Simulation summary

formula; space group; case; theory; result
triclinic CuC₂NH₂Br; P1̄; (010) in-plane biaxial strain of -2.4%; r2SCAN+D3(BJ); distance from hydrogen to the furthest atom in its first coordination sphere 1.083 Å
orthorhombic CsHO; Cmc2₁; (001) in-plane biaxial strain of -3%; DFT-r2SCAN; "distance from hydrogen to the furthest atom in its first coordination sphere 0.971 Å; out-of-plane strain normal to (001) 3.454 %"
Au2HPS4; P1; +3% biaxial strain in the (001) plane; DFT-r2SCAN; "distance from hydrogen to the furthest atom in its first coordination sphere 1.352 Å; out-of-plane strain normal to (001) -1.483 %"
monoclinic GaCaH₅; P2₁; (001) in-plane biaxial strain of +2%; DFT-r2SCAN; "distance from hydrogen to the furthest atom in its first coordination sphere 2.587 Å; out-of-plane strain normal to (001) -1.511 %"